First-principles data

Task: estimate the PBEsol result for interstitial Cl in YSi (space group Cmcm) (remark: not checked against measurements).
Answer: formation energy relative to that of Cl's most stable site (extreme Si-rich limit, where a native defect costs no energy) 0.37 eV